First-principles data

At the r2SCAN+rVV10 level, PhSH adsorbed on 4H-SiC(0001), with one OH on each top Si atom (intact molecule, surface coverage 1.02 nm^-2) (remark: an idealized termination) shows a net Bader charge of the adsorbate of 0.05 e and an adsorbate-induced shift of the vacuum level of 0.02 eV.
At the rev-vdW-DF2 level, the sublimation 1/2 Ga2(NEt2)2H4(s) → GaC4H12N(g) (hypothetical molecular crystal, P21/c, primitive cell containing 2 f.u., structure prototype: the Al analog) (remark: this method missed its lab check on differences between like compounds; this functional's sublimation energies depend on the pseudopotentials) shows an E_sub (no ZPE or thermal corrections) of 134.5 kJ mol⁻¹ and a heat of sublimation at 298 K (approximated as static energy − 2RT) of 129.6 kJ mol⁻¹.
According to r2SCAN+rVV10, an O atom (bonded to H and C, and to Zr of the surface; donating an H bond to O) of intact adsorbed iPrOH on hydroxylated (-111) face of monoclinic-phase ZrO2 bearing 4.5 bridging OH groups per square nanometer (adsorption density 0.75 nm⁻²) (remark: a bond of the surface opens) has a length of the O–H bond of 1.05 Å, a length of the O–C bond of 1.44 Å, an adsorbate–surface O–Zr bond length of 2.24 Å, a H-to-acceptor separation in the H bond donated to oxygen of 1.46 Å and a height z (z = 0 at the top heavy atom of the adsorbate-free surface) of 0.5 Å.
At the optB88-vdW//r2SCAN+rVV10 level, the reaction [C4H12NSi]* + Mo(PhEt)2 → [C4H12NSi]Mo(PhEt)* + PhEt (Mo(PhEt)2 = bis(ethylbenzene)molybdenum) at a full inhibitor layer of bis(dimethylamino)dimethylsilane (bound by SiMe2(NMe2)2 + H* → SiC4H12N* + C2H7N; 1.8 per nm²) on amorphous Al2O3 surface with an OH density of 7.2 nm⁻² (1.11 nm² surface unit cell) (remark: not checked against measurements; one patch of a glass that a learned potential made; the slab has a lower form) shows a reaction energy to the fully separated products, referenced to the separated reactants of 1.83 eV.
At the optB88-vdW//rev-vdW-DF2 level, an adlayer of atomic I on W(110) (1.14 nm² cell) shows an E_form per adsorbate (mean, 0.9 nm⁻², I2(g) reference) of -2.46 eV, an E_form per adsorbate (mean, 1.8 nm⁻², I2(g) reference) of -2.47 eV, an E_form per adsorbate (mean, 2.6 nm⁻², I2(g) reference) of -2.47 eV, an E_form per adsorbate (mean, 3.5 nm⁻², I2(g) reference) of -2.49 eV, an E_form per adsorbate (mean, 4.4 nm⁻², I2(g) reference) of -2.42 eV and an E_form per adsorbate (mean, 5.3 nm⁻², I2(g) reference) of -2.36 eV.
At the CCSD(T)//ωB97X-D3(BJ) level, AsF⁻ formation by electron attachment to gas-phase AsF2 with loss of a neutral fluorine atom (remark: not checked against measurements) shows a reaction threshold energy from thermochemistry at 0 K of 3.56 eV.
At the LAK on r2SCAN geometries level, an O atom (bonded to 3 In and 1 Zn; 1.63 Å from the defect) at interstitial H (charge +1; as a hydroxyl; nearest metals In at 2.4 Å, In at 2.8 Å, Zn at 2.8 Å, In at 2.8 Å and In at 2.9 Å) in amorphous In-Ga-Zn oxide (In:Ga:Zn = 3:1:1) (remark: such values missed their lab check; a learned potential made the glass; the sign means little, as η is near 1) shows a NQCC C_Q for ¹⁷O of -2.91 MHz.
At the ωB97M-V//ωB97X-D3(BJ) level, the gas-phase dissociative electron attachment e⁻ + Ge(NMe2) → Ge⁻ + NMe2 (remark: not checked against measurements) shows a reaction threshold energy from thermochemistry at 0 K of 1.98 eV.
At the B2GP-PLYP-D3(BJ)//ωB97X-D3(BJ) level, the gas-phase dissociative electron attachment e⁻ + Hf(CF3)(OMe)3 → Hf(OMe)3 + CF3⁻ (remark: not checked against measurements) shows a reaction threshold energy from thermochemistry at 0 K of 1.86 eV.
According to r2SCAN+rVV10, TiN(100) + 1.4 Cl/nm² (adsorbed on the bare surface) (surface unit cell of 0.71 nm²) has a Φ of 4.22 eV and a work function shift with respect to the unmodified surface of 1.42 eV.
According to HISS, an O vacancy with added 2 F near the interface of amorphous Al2O3 on amorphous In3GaZn2O8 (0.4 Å into the amorphous Al2O3 from interface 1) (remark: one site in one model; shallow levels aren't counted) has a charge state stable throughout the band gap of amorphous In3GaZn2O8 of 0.00 e.
According to HSE, a Si atom (bonded to 3 Si at 2.36 to 2.38 Å and 1 Ge at 2.43 Å; 5.6 Å from the defect's centre; 1.8 Å into the Si0.75Ge0.25 from the Si0.75Ge0.25/SiO2 interface at the channel's upper face) at interstitial H (charge -1; 1.4 Å into the amorphous SiO2 from the Si0.75Ge0.25/SiO2 interface at the channel's upper face) in a stack of HfO2/SiO2 on Si0.75Ge0.25(001) strained to Si (remark: one small model of the interface; the alloy is an ordered stand-in) has a Si IAO charge (ground state) of -0.16 e.
According to r²SCAN, a Zn atom (bonded to 4 O; 3.14 Å from the defect) at an O vacancy holding one H (charge -1; as H on metal; the missing O was bonded to 2 In and 1 Ga; nearest metals In at 1.9 Å, Ga at 1.9 Å, In at 2.1 Å, Zn at 3.9 Å and Zn at 3.9 Å) in low-density non-crystalline InGaZnO4 (mass density 5.53 g/cm³) (remark: not checked against measurements; a learned potential made the glass; metals trap two of the electrons, and in HSE06 such forms are almost never as stable as charge +1; without the cell's charged background, about 0.2 eV higher per unit of positive charge; with the core hole its sign may differ) has an initial-state Zn 1s binding energy relative to the average for zinc in the defect-free film of 0.15 eV and an initial-state Zn 1s core-level shift (CLS) from the same atom's binding energy in the pristine structure of -0.09 eV.
At the r²SCAN level, an O atom (bonded to 3 Ga at 1.88 to 1.92 Å) in a-Ga-Zn-O (cation ratio Ga:Zn = 5:1) (defect-free, melt-quenched sample 2) (remark: such values missed their lab check; a learned potential made the glass) shows a NQCC C_Q for ¹⁷O of 5.14 MHz and a quadrupole asymmetry parameter η of 0.30.
According to r2SCAN+rVV10, the reaction C6H17N2Si* + H2 → SiMe2(NMe2)2 + H* at a full inhibitor layer of bis(dimethylamino)dimethylsilane (bound by SiMe2(NMe2)2 → SiC6H17N2* + ½ H2; 2.0 per nm²) on clean molybdenum (110) surface (1.54 nm² surface unit cell) (remark: this method missed its lab check on layers' densities and losses; a barrierless path may exist; a higher saddle may lie on the way) has a transition-state energy relative to the separated reactants of -0.14 eV and a maximum activation energy from any minimum along the reaction path of 1.20 eV.
At the LC-ωPBE-D3(BJ)/SMD//B3LYP-D4 level, the aqueous cleavage of the Ge-N bond of Ge(OH)3-NHGeH3 (a cluster model of germanium oxynitride) by OH⁻ (3 further explicit waters, etchant at 1 mol/L, associative path) (remark: this method missed its lab check) shows a relative Gibbs energy of intermediate 3 (adduct, 25 °C, separated reactants = 0) of 14.7 kJ mol⁻¹, a ΔG‡ of TS4 (Ge–N bond scission) measured from the separated reactants at 25 °C of 20.2 kJ mol⁻¹ and a ΔG of the product complex vs. separated reactants (25 °C) of -10.1 kJ mol⁻¹.
At the PBE0-D3(BJ)//ωB97X-D3(BJ) level, the gas-phase dissociative electron attachment e⁻ + PO(OMe) → PO⁻ + OCH3 (remark: not checked against measurements) shows a reaction threshold energy from thermochemistry at 0 K of 2.90 eV.
At the r2SCAN ΔSCF on r2SCAN+rVV10 geometries level, an O atom (in C2H3O; bonded to C, and to Ru of the surface) of reacted MeCHO (split into C2H3O (on Ru) and H (on Ru)) on adsorbate-free Ru(0001) (adsorption density 0.99 nm⁻²) (remark: other products may be lower) shows an O 1s core-level binding energy relative to EF (calibrated against one experimental peak) of 530.87 eV.
According to a collision-limit estimate on PBE0-D3(BJ), the gas-phase reaction YCp3 → YCp2 + Cp (remark: not checked against measurements) has a log₁₀ of the upper-bound high-pressure-limit rate coefficient in s⁻¹ at 200 °C of -21.3, a log₁₀ of the upper-bound high-pressure-limit rate coefficient in s⁻¹ at 300 °C of -13.9 and a log₁₀ of the upper-bound high-pressure-limit rate coefficient in s⁻¹ at 400 °C of -8.7.
At the RPBE//r2SCAN+rVV10 level, the etch reaction Ir(s) + 3 Hacac(g) → Ir(acac)3(g) + 1.5 H2(g) of bulk iridium (Fm-3m) (remark: only r2SCAN+rVV10 has a lab check's verdict) shows a ΔE_rxn per atom removed (overall reaction) of 1.87 eV.
At the r2SCAN + defect scattering theory level, a substitutional S dopant (S_Rh) in Rh (Fm-3m) shows a specific residual resistivity (dilute limit) of 4.24 μΩ cm per at.%.
According to CCSD(T)//PBE0-D3(BJ), the gas-phase reaction In(NEtMe)3 → In(NEtMe)2 + NEtMe (remark: not checked against measurements) has a bond dissociation enthalpy at 298 K of 235.9 kJ mol⁻¹.
At the r2SCAN+rVV10 level, the etch step (*Si)2SiF2 + HCl(g) → (*Si)SiClF2 + *SiH (HCl breaking the Si-Si back bond; once the site has reacted with 1 HF) on Si(111) covered by 1 ML H (one per top Si atom) (surface unit cell of 1.15 nm²) shows a zero-point energy correction to the activation barrier, relative to the adsorbed state of -0.07 eV, a ZPE correction to the transition-state energy (vs. separated reactants) of -0.03 eV, a zero-point energy correction to the pre-reaction adsorption energy of 0.04 eV and a ZPE(product) − ZPE(separated reactants) of 0.07 eV.
According to HSE, a Si dangling bond (backed by two Si and one Ge, a model of the Pb1 centre) near the interface of SiO2 on strained Si0.75Ge0.25(001), lattice-matched in-plane to Si (d_int = 1.0 Å (in Si0.75Ge0.25, from interface #1)) (remark: one site in one model) has a spin-only total magnetic moment of the supercell, charge state +1 of 0.00 Bohr magnetons, a closest-neighbor bond length of the Si atom, to another Si, charge state +1 of 2.284 Å and an IAO partial charge on Si (charge state +1) of 0.15 e.
At the r²SCAN level, Ni diffusion along the Σ5 (001) twist grain boundary in fcc Cu (remark: this method missed its lab check) shows a relative stability of substitutional Ni (energy above the lowest-energy Ni state there) of 0.00 eV and an E(Ni_Cu + V_Cu pair) − E(most stable Ni state there) of 0.62 eV.
According to unimolecular rate theory on ωB97M-V//PBE0-D3(BJ), gaseous MoCl5 (10 Pa in 100 Pa of N2) (remark: this method missed its lab check on main-group rates) has a lg(k_upper / s⁻¹) at 100 °C, one-step unimolecular decomposition, sum over channels of -6.4, a lg(k_upper / s⁻¹) at 200 °C, one-step unimolecular decomposition, sum over channels of -2.2, a lg(k_upper / s⁻¹) at 300 °C, one-step unimolecular decomposition, sum over channels of 0.4, a lg(k_upper / s⁻¹) at 400 °C, one-step unimolecular decomposition, sum over channels of 2.0 and a temperature for an upper-limit total one-step unimolecular decomposition rate of 0.01 s⁻¹ of 205 °C.
According to r2SCAN+rVV10, anatase TiO2(001) with 4.7 terminal OH nm⁻², after Cl substitution of 0.8 OH nm⁻² (surface unit cell of 1.28 nm²) (remark: a rebuilt layer, which a real surface needn't reach) has a mean Bader charge before modification of surface Ti bonded to 1 Cl of the added atoms of 2.31 e, an average Bader charge on surface Ti atoms with 1 added Cl, after surface modification of 2.27 e, a starting mean length of the surviving Ti–O back bonds at surface Ti to which 1 added Cl will be bonded of 1.997 Å and a final mean length of surviving Ti–O back bonds at surface Ti coordinated by 1 added Cl of 1.956 Å.
At the r²SCAN level, Cr at the Hf position (Cr_Hf) in ferroelectric orthorhombic HfO2 shows a m_loc(Cr), q = +1, PAW-sphere projection of 1.13 Bohr magnetons, a m_loc(Cr), q = 0, PAW-sphere projection of 1.93 Bohr magnetons, a m_loc(Cr), q = -1, PAW-sphere projection of 2.67 Bohr magnetons, a m_loc(Cr), q = -2, PAW-sphere projection of 3.36 Bohr magnetons and a m_loc(Cr), q = -4, PAW-sphere projection of 3.34 Bohr magnetons.
According to r²SCAN, a Ga atom (neighbours O at 1.80, 1.87 and 1.90 Å; H at 1.59 Å; nearest metal In at 3.03 Å; 1.59 Å from the defect) at an O vacancy holding one H (charge -1; as H on metal; the missing O was bonded to 2 In and 1 Ga; nearest metals Ga at 2.0 Å, In at 2.7 Å, In at 3.0 Å, In at 3.1 Å and In at 3.4 Å) in amorphous In-Ga-Zn oxide (In:Ga:Zn = 10:1:1) (remark: such values missed their lab check; a learned potential made the glass; it may ionize in a larger cell; metals trap two of the electrons, and in HSE06 such forms are almost never as stable as charge +1; includes a lasting rearrangement of the glass) has a nuclear quadrupole coupling constant C_Q of ⁷¹Ga of -18.1 MHz and a quadrupole asymmetry parameter η of 0.44.
According to r2SCAN+rVV10, HNMe2 adsorbed on bare Pd(111) (coverage 0.95 per nm², intact) has a shortest bond from adsorbate N to surface Pd of 2.14 Å and a largest C-N bond length change, adsorbed minus free molecule of 0.021 Å.
At the HSE06 on r2SCAN+rVV10 geometries level, monoclinic (P21/c) Hf0.5Zr0.5O2 with Ce on 6.25% of the cation sites (clamped to the polar phase's (111) plane at -1% biaxial strain, in its own lowest orientation, one quasi-random Hf15Zr15Ce2O64 cell) (remark: not checked against measurements; the monoclinic phase is strongly distorted) shows an energy relative to the polar orthorhombic Pca2_1 film of 2.1 meV per formula unit.
At the HSE06 on r2SCAN+rVV10 geometries level, Mg-doped wurtzite ZnO with Mg on 50% of cation sites, filling adjacent (0001) planes one after another (zero stress, Zn24Mg24O48 supercell, lowest-energy unconstrained polarization switching path found for 48 formula units) shows a calculated VBM–CBM gap (at the transition state) of 3.59 eV.